Computed values

Task: estimate the LDA on PBEsol geometries result for randomly distributed substitutional Sn on Mo sites in cubic Mo (space group #229) (3.0 per 100 lattice sites).
Answer: N(EF) 0.57 states/(eV atom)

Task: estimate the rev-vdW-DF2 result for an ordered monolayer of the carboxylic acid C13H26O2 (R-COOH → RCOO* + ½ H2, R = dodecyl) on adsorbate-free θ-phase TaN(0001) with Ta as the top layer (5.38 molecules per nm², 2 per cell) (remark: not checked against measurements; the uncoated surface has a lower, rebuilt form; a carboxylate has bent over, and binds through its carbon too).
Answer: reaction energy per molecule relative to the uncoated surface and gas-phase molecules (negative = favorable) -3.72 eV and area-normalized reaction energy with respect to the uncoated substrate and the vapor (negative values favorable) -20.0 eV/nm²

Q: What does r²SCAN+rVV10//rev-vdW-DF2 give for the reaction Rh(acac)2* → Rh(CH3C(O)CHC(CH2)O)(acac)* + H* on Rh(100) (acac: acetylacetonate) (remark: the same calculation in rev-vdW-DF2 missed its lab check)?
A: The intrinsic activation energy of the surface step, from the adsorbed reactant is 0.32 eV.

Task: estimate the r²SCAN+rVV10 result for a PtSSe-on-HfS2 heterobilayer at a fractional upper-layer shift of 1/6 of the long unit-cell diagonal from the AbC CaB registry, PtSSe ordered S-Pt-Se bottom to top (sites lettered from the bottom, anions in capitals, strained to a common lattice, AbC AbC is at 1/3) (remark: not checked against measurements).
Answer: relative energy with respect to AbC AbC stacking 59.00 meV per unit cell, interlayer distance between facing atomic planes 3.352 Å and electrostatic potential of the top vacuum region relative to the bottom one 738.4 mV

Task: estimate the optB88-vdW//rev-vdW-DF2 result for SiH3CH3 adsorbate on CoSi2(111) (Si termination) precovered with diisopropylacetamidinate at 1.3 nm⁻² (1.49 nm² cell, iPr-amd: N,N'-diisopropylacetamidinate) (remark: the same calculation in rev-vdW-DF2 missed its lab check on clean surfaces; the clean surface's cell may differ in width).
Answer: adsorption energy relative to that on the clean surface (positive = destabilized) -0.03 eV

Task: estimate the DD-RSH-CAM result for In_{Ti} in rhombohedral BaTiO3.
Answer: dNN(In–O) at q = +1 2.11 Å, Δr(In) from the lattice site, q = +1 0.16 Å, dNN(In–O) at q = -1 2.13 Å and Δr(In) from the lattice site, q = -1 0.19 Å

Q: What does r²SCAN give for Co_{Ti} in tetragonal SrTiO3 (space group #140) (net spin 2 μB at charge +1 and 1 μB at charge 0) (remark: the same atoms are lower as another defect; the spin is unsure; depends on the cell's size; may include a distortion of the host itself; from an extrapolated curve; such barriers missed their lab check, and real ones can be far lower)?
A: The classical activation energy for electron capture at charge +1, from the CC diagram is 0.54 eV, the Marcus barrier for electron capture in charge state +1 is 0.58 eV and the Marcus activation energy for hole capture by the defect in charge state 0 is 0.08 eV.

Q: What does ωB97M-V/SMD//B3LYP-D4 give for aqueous hydrolysis of the B-N bond in the boron nitride cluster model B(NH2)2-NHB(NH2)2 (3 further explicit waters, in pure water, associative path) (remark: this method missed its lab check)?
A: The gas-phase electronic contribution to ΔG‡ at 25 °C is 94.1 kJ/mol, the continuum solvation component of the Gibbs free energy barrier at 25 °C is -52.3 kJ/mol, the contribution of the zero-point energy change to the free energy of activation at 25 °C is 8.7 kJ/mol, the thermal correction to ΔH‡ at 25 °C (ZPE not included) is -3.6 kJ/mol and the −TΔS contribution to ΔG‡ at 25 °C is 50.0 kJ/mol.

Task: estimate the r²SCAN result for an In atom (bonded to 5 O; to 6 O without the defect; 2.06 Å from the defect) at an O vacancy with one H 2.1 Å away (charge -1; as H on metal; the missing O was bonded to 3 In; the metals nearest to the vacant site are In at 1.8 Å, In at 2.1 Å, In at 2.5 Å, In at 3.7 Å and In at 3.7 Å) in amorphous In-Ga-Zn oxide (In:Ga:Zn = 3:1:2) (remark: not checked against measurements; a learned potential made the glass; the structure isn't a minimum in HSE06; it may ionize in a larger cell; metals trap two of the electrons, and in HSE06 such forms are almost never as stable as charge +1; without the cell's charged background, about 0.2 eV higher per unit of positive charge; with the core hole its sign may differ).
Answer: initial-state In 1s binding energy relative to the average for indium in the defect-free film -0.13 eV and initial-state In 1s core-level binding energy shift relative to the same atom in the defect-free structure 0.53 eV

Q: What does r²SCAN give for a Ga atom (bonded to 4 O; 3.97 Å from the defect) at interstitial H (charge -1; as H on metal; nearest metals Ga at 1.5 Å, In at 2.0 Å, In at 2.8 Å, Ga at 3.1 Å and In at 3.5 Å) in amorphous InGaO_x (In/Ga = 1/1) (remark: not checked against measurements; a learned potential made the glass; usually not the lowest form at this charge; without the cell's charged background, about 0.2 eV higher per unit of positive charge; with the core hole its sign may differ)?
A: The initial-state Ga 1s binding energy relative to the average for gallium in the defect-free film is -0.36 eV and the initial-state Ga 1s core-level binding energy shift relative to the same atom in the defect-free structure is 0.06 eV.

Q: What does ωB97M-V//r²SCAN+rVV10 give for the reaction Fe(acac)3* → Fe vacancy + Fe(acac)3(g) at a top Fe atom (originally bonded to 5 F) on FeF3(01-12) at its fivefold site (1.33 nm² cell) (remark: not checked against measurements; a state may be metastable; another spin state is close in energy; crowded by its periodic images)?
A: The desorption energy (E_des) of the etch product is 3.46 eV.

Task: estimate the r²SCAN+rVV10 result for a C atom (bonded to 3 C and Ru; one of 2 alike) of intact adsorbed Ru(EtCp)2 on F-terminated monoclinic HfO2(001) (7.6 bridging F/nm²) (coverage 0.95 per nm²) (remark: one of several forms of this termination; the surface is metastable, as it has a lower form).
Answer: smallest bonded C–C distance 1.43 Å, longest C–C bond length 1.50 Å, carbon–ruthenium bond length 2.19 Å and z coordinate relative to the highest non-hydrogen atom of the slab without adsorbate 4.5 Å

Task: estimate the PBEsol on HSE06 geometries result for the Cu_{i}–Ga_{Al} pair in alpha-Al2O3 (space group #167) (charge +2, spin 1/2, about C1 symmetry, nucleus: O with 4 Al at 1.89 to 2.10 Å and 1 Cu at 2.00 Å, 2.0 Å from the atom with the most spin).
Answer: ¹⁷O isotropic hyperfine coupling constant -14.3 MHz, anisotropic ¹⁷O hyperfine coupling constant b (A∥ = a + 2b) -10.2 MHz, oxygen-17 quadrupole coupling constant (QCC) 1.88 MHz and integrated spin magnetization in the atom's Voronoi volume 0.054 electrons

Q: What does r²SCAN give for an O atom (bonded to 1 Ga and 2 Zn; 3.12 Å from the defect) at an O vacancy (charge 0; the missing O was bonded to 2 In and 2 Zn; nearest metals Zn at 1.6 Å, Zn at 1.8 Å, In at 1.8 Å, In at 2.5 Å and Zn at 3.7 Å) in amorphous mixed oxide of indium, gallium and zinc in the atomic proportions 3:1:1 (remark: such values missed their lab check; a learned potential made the glass)?
A: The ¹⁷O QCC (C_Q) is 5.19 MHz and the electric field gradient asymmetry parameter is 0.62.

Q: What does DD-PBE0 on r²SCAN geometries give for an extra Mg atom in hydrogenated amorphous carbon (a-C:H) with 36% H (charge +2, Fermi level at mid-gap, mean over cells' lowest sites) (remark: not checked against measurements; the glass is a bond-switching model)?
A: The solution energy relative to an isolated Mg atom is 1.92 eV.

Q: What does rev-vdW-DF2//r²SCAN+rVV10 give for the etch step (*O)3Si(OH) + H2O(g) → (*O)2Si(OH)2 + *OH (H2O breaking the Si-O back bond, with a neighbouring group of the surface as the proton's relay) on α-cristobalite SiO2(101) surface with 4.9 NH2 groups per nm² (1.63 nm² cell) (remark: r2SCAN+rVV10 missed its lab check on barriers; a higher saddle may lie on the way; the surface is metastable, as it has a lower form)?
A: The activation barrier relative to the adsorbed reactants is 1.70 eV, the ETS (relative to separated reactants) is 1.19 eV and the activation energy of the reverse reaction is 1.15 eV.